Calculated properties

| compound | symmetry | system | method | defect formation energy [eV] |
|---|---|---|---|---|
| AlPtMo6 | Pm-3, No. 200 | v_{Al}^{0} defect, 32-atom cell, μi = μi(pure element) | PBE | 3.82 |
| HfMoN2 | P-6m2 | neutral Hf vacancy, 32-atom cell, from the pure elements | PET-MAD-S 1.6 (machine-learned potential) | 2.22 |